tetragonal Al11Ti4Zn [No. 99] was studied in optB88-vdW, where its density of states within about 0.4 eV of the Fermi energy equals 0.376 states/eV per atom.
CoPt4 [C2/m] was studied in DFT (PBEsol), where its density of states within about 0.4 eV of the Fermi energy equals 1.318 states/eV per atom, its spin polarization near the Fermi level equals -25.91 % and its largest local magnetic moment (spin contribution) equals 1.987 μ_B.
Within HSE06 hybrid DFT, a W substitutional on Zr (site 2 of 2) in tetragonal C5NbZr4 [No. 139] (5% W substitution) is found to have a density of states within about 0.4 eV of the Fermi energy of 0.186 states/eV per atom.
Within r2SCAN+D3(BJ), orthorhombic ScSe5 [No. 63] (remark: doubtful) is found to have a density of states within about 0.4 eV of the Fermi energy of 0.359 states/eV per atom.